Calculated properties

DFT (r2SCAN) run on amorphous ternary oxide containing gallium and zinc in a mole ratio of 2 to 1, Ga atom (bonded to 5 O; 3.79 Å from the defect) at an O vacancy (charge 0; the missing O was bonded to 2 Ga and 1 Zn; nearest metals Ga at 1.5 Å, Ga at 1.6 Å, Zn at 1.6 Å, Zn at 3.7 Å and Ga at 3.8 Å) (remark: such values missed their lab check; a learned potential made the glass) finished: ⁷¹Ga quadrupole coupling C_Q (eQV_zz/h) = 13.8 MHz, quadrupolar asymmetry = 0.47
r²SCAN+rVV10 run on polar orthorhombic (Pca21) Hf0.5Zr0.5O2 with Sn on 6.25% of the cation sites, (001) film at -2% biaxial strain, one quasi-random Hf15Zr15Sn2O64 cell, uniform polarization reversal with the polar and spacer layers swapping roles finished: volume per cation site (TS) = 32.61 Å³, calculated energy band gap (at the transition state) = 4.4 eV
PBEsol + non-self-consistent spin-orbit coupling on rescaled r²SCAN geometries run on TaN (Fm-3m), free-standing 0.99 nm diameter [100] nanowire, 32 atoms per repeat, as Ta16N16, 300 K, current along the wire (remark: not checked against measurements; functionals differ widely on its moments) finished: ballistic conductance for a Fermi level shift of -0.2 eV = 9.01 G₀, ballistic conductance for a Fermi level shift of -0.1 eV = 8.65 G₀, ballistic conductance for a Fermi level shift of +0.1 eV = 7.87 G₀, ballistic conductance for a Fermi level shift of +0.2 eV = 8.26 G₀
DD-PBE0 on HSE06 geometries run on wurtzite GaN (P63mc), Mn substituting for Ga paired with F substituting for N, charge +1, spin 5/2, about Cs symmetry, nucleus: Ga with 4 N at 1.90 to 1.97 Å, 3.2 Å from the atom with the most spin, mean of 2 alike finished: site spin magnetisation (Voronoi-cell integration) = 0.012 electrons
DFT (PBEsol) run on hydroxylated (0001) surface of α-Al2O3 at a bridging OH coverage of 15.3 nm⁻², band of the symmetric C-H stretch of CH2 bonded to C and Zn (one mode per cell) at the reacting site after the step O-SiMe3* + ZnEt2 → O-ZnEt* + SiMe3Et (earlier: SiMe3(NMe2) binds at O-H and loses NMe2 as HNMe2), cell area 1.4 nm² (remark: another conformer than in r2SCAN+rVV10; the product may have lower forms) finished: average bond length for the stretching mode = 1.106 Å
r²SCAN ΔSCF on r²SCAN+rVV10 geometries run on ruthenium (0001) bearing a complete H adlayer in the fcc positions, Si atom (bonded to 3 O and C) of intact adsorbed (3-aminopropyl)triethoxysilane, adsorption density 0.63 nm⁻² (remark: not checked against measurements; at best metastable, as a reacted form is lower; the hole is probably overscreened in this small cell) finished: core-level Si 2p3/2 binding-energy shift (relative to Si bonded to 3 O and C in gaseous APTES, after adding the adsorbate-free surface's work function) = 0.08 eV, final-state (screening) part of the Si 2p3/2 shift (relative to Si bonded to 3 O and C in gaseous APTES, after adding the adsorbate-free surface's work function) = -1.07 eV
DFT (PBEsol) run on α-cristobalite SiO2(101) surface with 4.9 single silanol groups per nm², band of the C-H stretch of CH bonded to two C and Ru (5 modes per cell) at the reacting site before the step O-Ru(C5H5)* + H2O → O-Ru(OH)* + CpH (earlier: RuCp2 binds at O-H and loses Cp as CpH), cell area 1.6 nm² (remark: not checked against measurements) finished: infrared intensity I⊥ (per cell, field perpendicular to the surface plane) = 4.4 km/mol
r²SCAN molecular dynamics run on Si0.5Ge0.5(100)-(2×1), with one H on each dimer atom, then modified (added HCl: 3.3 per nm²), recoil ejection of GeHSiCl3 from the surface, kick along the outward normal to the group GeHSiCl3 as a whole, which has 1 Ge-Ge and 1 Ge-Si bonds to the surface and whose Ge lies 3.46 Å below the highest atom, 1.22 nm² cell at 0 K (remark: not checked against measurements; it's so stretched that it may come apart) finished: estimated outward kinetic energy Ek retained by GeHCl3Si after ejection by a recoil of 9.963 eV = 2.27 eV